Crystal  Space group  Method  Remark  Formation enthalpy [eV per atom]
ScAuCu  Cmcm  PET-OMat-S (machine-learned potential)  -  -0.53
BaPtGa  P4/nmm  HSE  doubtful: it includes the strain energy of another functional's geometry  -0.76
NaZn2AlS4  I-42m  optB88-vdW  doubtful: it includes the strain energy of another functional's geometry  -1.15
In2MnS2Se2  P1  r2SCAN+rVV10  -  -0.83
HgInSbSe  R3m  r²SCAN  -  -0.27
Mg2O3Zn  Immm  HSE  -  -1.89
NNbO2Pb  I4cm  SevenNet-0 (machine-learned potential)  -  -1.43
CaLaCu  Cmcm  BEEF-vdW  -  -0.12
ordered Cs0.5K0.5LiO  Cm  r²SCAN  -  -1.51
ordered Zr1.5Ti1.5C2  C2  r2SCAN+D3(BJ)-ATM  -  -0.73
gamma-YDS  -  r²SCAN  -  -3.51
HfO4Sn  Cmmm  TM  -  -2.73
CuGa2Mo2Ni2Ru  C222  GGA-PBEsol  -  -0.06
Hf3TiIn  Imm2  HSE  -  -0.08
C2Ga2HfSc3  P3m1  SevenNet-l3i5 (machine-learned potential)  -  -0.65
PNO2F6  C2/m  SevenNet-l3i5+D3(BJ) (machine-learned potential)  doubtful: it relaxed to a cell whose proportions differ from the given one's by over 8%  -1.85
AlAsCdS  R3m  PET-OMAD-S (machine-learned potential)  -  -0.57
CoFe2Sn  F-43m  AM05  -  -0.01
Al2HfIn2V2  Imm2  HSE  -  -0.13
AgIn2PS2  I-4m2  MACE-MPA-0 (machine-learned potential)  -  -0.35
C2Nb2Zr  R-3m  r²SCAN  -  -0.80
Ge2C3  C2/m  rev-vdW-DF2  -  0.97
As2BaP  C2/m  GGA-PBEsol  -  -0.65
ordered BiAsS0.5Te2.5  R3m  r²SCAN  doubtful: it includes the strain energy of another functional's geometry  -0.11